Simulation summary

Calculations on a (010) slab of SnGe5 (space group P21/m, monoclinic) (8.2 Å slab, dangling bonds saturated with H) with vdW-DF-cx yield an ionization potential of 4.5 eV.
With r²SCAN, we obtain for the (101) surface of tetragonal WO3 (space group P4/ncc) (6.6 Å film) an ionization potential of 8.8 eV.
Calculations on the (001) surface of RaTe (space group Fm-3m) (10.7 Å film) with N12-SX yield an ionization potential of 4.5 eV.
With HSE06, we obtain for a (100) slab of NbK2RbO4 (space group I-42m, tetragonal) (d_slab = 11.8 Å) an ionization potential of 5.9 eV.